Calculated properties

Task: estimate the PBE0-D3(BJ)//ωB97X-D3(BJ) result for the pre-reaction complex for the gas-phase abstraction reaction Zn(CH$_{3}$)$_{2}$ + CH$_{3}$ → Zn(CH$_{2}$)(CH$_{3}$) + CH$_{4}$ (doublet) (remark: not checked against measurements).
Answer: enthalpy change from the free reactants at 298 K -9.5 kJ/mol